Simulation summary

Q: What does r2SCAN+U give for RbCoO₂ in P1̄?
A: The density is 4.28 g/cm³ and the energy above competing phases is 34 meV/atom.
When RbCoO2 (orthorhombic, Pbca) is measured, the density is 4.46 g/cm³ (powder, directly measured, not X-ray density).